DFT results

Crystal	Space group	System	Method	Electron effective mass [m0]
Sr3WO6	P2_1/c, monoclinic	-	DFT-r2SCAN	1.07
Sr2La2MgTi3O12	P1, triclinic	carriers: electrons	HSE06 with spin-orbit coupling where it matters, over all directions	0.89
BaTe4O9	C2/c	-	r2SCAN, without spin-orbit coupling, over all directions	2.00
Al2Ge2O7	C2/c, monoclinic	-	r2SCAN, without spin-orbit coupling, over all directions	0.41